Computed values

orthorhombic CaMg₂AsP in Cmmm, no. 65 by hybrid DFT (HSE06) => volume 22.3 Å3/atom
orthorhombic HfSn₂GeO₈ in Cmmm, no. 65 by DFT-PBEsol => formation energy per atom -2.13 eV atom⁻¹
CdHg4SeTe4 in P1 by DFT-PBEsol => mixing enthalpy with respect to I-4 Cd₅SeTe₄ and I-4 Hg₅SeTe₄ 1.366 meV atom⁻¹
tetragonal CdHg₄SSe₄(1 0 0) in I-4m2, no. 119, 4.3 Å film by vdW-DF2 (remark: doubtful: it includes the strain energy of another functional's geometry) => surface energy per unit area 0.19 J/m²
tetragonal KNaCdSnS₄(1 0 0) in I-4, no. 82, 13.9 Å film by hybrid DFT (HSE06) => conduction band minimum below the vacuum level 3.72 eV
monoclinic Mg₃AuZn₈ in Cm, no. 8, neutral zinc-on-magnesium antisite (next to 1 Au, 3 Mg and 12 Zn), 36-atom cell, from the pure elements by hybrid DFT (HSE06) (remark: doubtful: it includes the strain energy of another functional's geometry) => energy of formation 0.54 eV
rhombohedral AlPSe₃ in R3, no. 146, isolated sheet, 2 layers by DFT (LDA) => directionally averaged hole effective mass (harmonic mean) 0.349 mₑ
orthorhombic LaLuS₃ in Pnma, no. 62 by PET-OMAD-S (machine-learned potential) => formation energy per atom -1.96 eV atom⁻¹
orthorhombic MnAl₂Ge(0 0 1) in Cmcm, no. 63, 11.8 Å film by DFT-PBEsol => N(E) within ~0.2 eV of EF 0.411 states/eV per atom, spin polarization P close to the Fermi level -44.65 %, maximum local spin moment 0.690 Bohr magnetons
CoPt3Cu3Ni in C2 by MACE-MPA-0 (machine-learned potential) (remark: doubtful: the cell and its end members may not have kept one structure) => mixing enthalpy with respect to Imm2 CoPt₃Ni₄ and Imm2 CoPt₃Cu₄ -7.813 meV atom⁻¹
Y2Co4GaGe3 in P-4m2, Si substituting for Ga, 1 in 4 by optB88-vdW => N(E) within ~0.4 eV of EF 0.773 states/eV per atom
trigonal TlMnAsI₆ in P312, no. 149 by GAM => calculated bandgap 1.44 eV
orthorhombic MoInO₄(0 1 0) in Cmmm, no. 65, 13.6 Å film by rVV10 => calculated bandgap 0.00 eV
Rh2O3(II)-type Fe₂O₃, selenium substitutional on oxygen (site 1 of 2), 1 in 24 by DFT-PBEsol (remark: doubtful: the moment doesn't fit the electron count, so bands are partly filled on this k-mesh) => N(E) within ~0.4 eV of EF 0.838 states/eV per atom, spin polarization P close to the Fermi level -38.09 %, total magnetic moment per cell 20.49 Bohr magnetons, maximum local spin moment 3.005 Bohr magnetons
orthorhombic Zr₂Pd₂Au(0 0 1) in Cmcm, no. 63, 7.3 Å film by PET-OMat-S (machine-learned potential) => surface energy per unit area 1.34 J/m²
tetragonal spinel NiRh₂O₄, arsenic substitutional on oxygen, 1 in 16 by DFT-PBEsol => a 6.036 Å, length of lattice vector c 8.533 Å, ⟨dNN⟩ (dopant site, 4-fold coordination) 2.273 Å, relative change in volume per atom 4.089 %
BaPdSi3 in I4mm, (100) surface, 4.4 Å film by DFT (LDA) => N(E) within ~0.2 eV of EF 0.556 states/eV per atom
Ba2As in I4/mmm, (100) surface, 9.8 Å film by DFT (r2SCAN) => surface energy per unit area 0.29 J/m²
trigonal Ga₄P₃Sb in P3m1, no. 156 by DFT (r2SCAN) => a 3.959 Å, length of lattice vector c 13.10 Å
rhombohedral Cs₄SSe in R-3m, no. 166, neutral cesium vacancy (10-fold site), 24-atom cell by vdW-DF-cx => total magnetic moment per cell 0.997 Bohr magnetons, maximum local spin moment 0.155 Bohr magnetons
ScHf2Zr4Ti in P4/mmm, V substituting for Ti, 1 in 4 by DFT-PBEsol (remark: doubtful) => total magnetic moment per cell 0.739 Bohr magnetons
Mg5In in R32 by DFT-PBEsol => N(E) within ~0.2 eV of EF 0.432 states/eV per atom
monoclinic N₂S₃Cl₂ in P2₁, no. 4, isolated sheet, 1 layer by HSE03 => calculated bandgap 2.35 eV
tetragonal Ti₂NbSn in P4₂/mmc, no. 131 by DFT-PBEsol => N(E) within ~0.4 eV of EF 1.387 states/eV per atom
HfCoAl₂, slab model of the (001) surface, about 13 Å thick (on the ordered crystal's own axes) by WC => workfunction 3.84 eV
hcp Ru in P63/mmc, (10-11) surface, 10.2 Å film by hybrid DFT (HSE06) => workfunction 4.98 eV; vs experimental value: Ru (hcp, P63/mmc): work function 4.71 eV (298 K)
trigonal InGeO₃ in P-31m, no. 162 by DFT-PBEsol => CBM effective mass 0.23 mₑ
cassiterite (SnO₂), beryllium substitutional on tin, 1 in 16 by DFT-PBEsol (remark: doubtful: the moment doesn't fit the electron count, so bands are partly filled on this k-mesh) => total magnetic moment per cell 1.549 Bohr magnetons, maximum local spin moment 0.348 Bohr magnetons
CsBeCl3 in C2/m, (110) surface, 20.9 Å film by DFT-PBEsol => VBM depth below vacuum 6.51 eV
RuAsO4 in I41md by HISS => N(E) within ~0.4 eV of EF 0.201 states/eV per atom
tetragonal Na₂PdH₄ in I4/mmm, no. 139 by DFT (r2SCAN) => calculated bandgap 2.53 eV
C54 TiGe2 in Fddd, (010) surface, 10.7 Å film by optB88-vdW => calculated bandgap 0.00 eV; vs experimental value: bulk TiGe2 (Fddd): band gap 0 eV (metallic, no gap)